Computed values

A Zn atom (bonded to 4 O; 3.68 Å from the defect) at interstitial H (charge -1; as a hydroxyl; nearest metals Zn at 2.2 Å, Ga at 2.4 Å, Ga at 2.6 Å, In at 2.7 Å and Ga at 3.1 Å) in amorphous InGaZnO4 was studied in DFT (r2SCAN) (remark: not checked against measurements; a learned potential made the glass; the structure isn't a minimum in HSE06; metals trap two of the electrons, and in HSE06 such forms are almost never as stable as charge +1; includes a lasting rearrangement of the glass; without the cell's charged background, about 0.2 eV higher per unit of positive charge; with the core hole its sign may differ), where its initial-state zinc 1s core-electron binding energy minus its mean value in the film without defects equals 0.00 eV and its initial-state chemical shift of the Zn 1s XPS binding energy from the same atom's defect-free value equals -0.74 eV.
Within DFT (r2SCAN), a Zn atom (bonded to 4 O; 3.38 Å from the defect) at an O vacancy (charge 0; the missing O was bonded to 1 Ga and 2 Zn; nearest metals Ga at 1.5 Å, Zn at 1.7 Å, Zn at 1.7 Å, Zn at 3.4 Å and Zn at 3.4 Å) in a-In–Ga–Zn–O with cation ratio In:Ga:Zn = 1:1:4 (remark: not checked against measurements; a learned potential made the glass; with the core hole its sign may differ) is found to have an initial-state zinc 1s core-electron binding energy minus its mean value in the film without defects of 0.12 eV and an initial-state chemical shift of the Zn 1s XPS binding energy from the same atom's defect-free value of -0.09 eV.
A Zn atom (bonded to 4 O; 3.73 Å from the defect) at an O vacancy holding one H (charge +1; as H on metal; the missing O was bonded to 1 In and 3 Zn; nearest metals Zn at 1.9 Å, Zn at 1.9 Å, Zn at 2.5 Å, In at 2.7 Å and In at 3.3 Å) in amorphous In-Zn mixed oxide with a molar In-to-Zn ratio of 1:3 was studied in DFT (r2SCAN) (remark: not checked against measurements; a learned potential made the glass; the structure isn't a minimum in HSE06; without the cell's charged background, about 0.2 eV higher per unit of positive charge; with the core hole its sign may differ), where its initial-state zinc 1s core-electron binding energy minus its mean value in the film without defects equals -0.22 eV and its initial-state chemical shift of the Zn 1s XPS binding energy from the same atom's defect-free value equals -0.13 eV.
A Zn atom (bonded to 4 O; 2.57 Å from the defect) at interstitial H (charge +1; as a hydroxyl; nearest metals Ga at 2.5 Å, Zn at 2.6 Å, Zn at 2.6 Å, Ga at 2.7 Å and In at 2.7 Å) in a-In–Ga–Zn–O with cation ratio In:Ga:Zn = 1:1:2 was studied in DFT (r2SCAN) (remark: not checked against measurements; a learned potential made the glass; without the cell's charged background, about 0.2 eV higher per unit of positive charge; with the core hole its sign may differ), where its initial-state zinc 1s core-electron binding energy minus its mean value in the film without defects equals 0.23 eV and its initial-state chemical shift of the Zn 1s XPS binding energy from the same atom's defect-free value equals 0.21 eV.
Within DFT (r2SCAN), a Zn atom (bonded to 4 O; 3.83 Å from the defect) at an O vacancy holding one H (charge +1; as H on metal; the missing O was bonded to 1 Ga and 3 Zn; nearest metals Zn at 1.7 Å, Zn at 1.9 Å, Zn at 2.2 Å, Ga at 2.9 Å and Zn at 2.9 Å) in amorphous In-Ga-Zn oxide (In:Ga:Zn = 1:3:6) (remark: not checked against measurements; a learned potential made the glass; without the cell's charged background, about 0.2 eV higher per unit of positive charge; with the core hole its sign may differ) is found to have an initial-state zinc 1s core-electron binding energy minus its mean value in the film without defects of 0.08 eV and an initial-state chemical shift of the Zn 1s XPS binding energy from the same atom's defect-free value of -0.08 eV.
Within DFT (r2SCAN), a Zn atom (bonded to 4 O; 3.84 Å from the defect) at interstitial H (charge -1; as H on metal; nearest metals In at 1.9 Å, In at 1.9 Å, Ga at 2.8 Å, Ga at 2.9 Å and In at 3.2 Å) in a-In–Ga–Zn–O with cation ratio In:Ga:Zn = 4:2:3 (remark: not checked against measurements; a learned potential made the glass; usually not the lowest form at this charge; without the cell's charged background, about 0.2 eV higher per unit of positive charge; with the core hole its sign may differ) is found to have an initial-state zinc 1s core-electron binding energy minus its mean value in the film without defects of -0.38 eV and an initial-state chemical shift of the Zn 1s XPS binding energy from the same atom's defect-free value of 0.01 eV.
Within DFT (r2SCAN), a Zn atom (bonded to 4 O; 3.21 Å from the defect) at interstitial H (charge -1; as H on metal; nearest metals In at 1.9 Å, In at 2.0 Å, Zn at 3.1 Å, Zn at 3.2 Å and In at 3.3 Å) in a-In–Ga–Zn–O with cation ratio In:Ga:Zn = 2:1:2 (remark: not checked against measurements; a learned potential made the glass; the structure isn't a minimum in HSE06; usually not the lowest form at this charge; without the cell's charged background, about 0.2 eV higher per unit of positive charge; with the core hole its sign may differ) is found to have an initial-state zinc 1s core-electron binding energy minus its mean value in the film without defects of 0.20 eV and an initial-state chemical shift of the Zn 1s XPS binding energy from the same atom's defect-free value of 0.10 eV.
Within DFT (r2SCAN), a Zn atom (bonded to 4 O; to 5 O without the defect; 3.26 Å from the defect) at interstitial H (charge -1; as a hydroxyl; nearest metals In at 2.7 Å, In at 2.8 Å, In at 2.8 Å, Ga at 2.9 Å and Zn at 3.3 Å) in amorphous In-Ga-Zn oxide (In:Ga:Zn = 3:1:2) (remark: not checked against measurements; a learned potential made the glass; it may ionize in a larger cell; metals trap two of the electrons, and in HSE06 such forms are almost never as stable as charge +1; without the cell's charged background, about 0.2 eV higher per unit of positive charge; with the core hole its sign may differ) is found to have an initial-state zinc 1s core-electron binding energy minus its mean value in the film without defects of -0.25 eV and an initial-state chemical shift of the Zn 1s XPS binding energy from the same atom's defect-free value of 0.12 eV.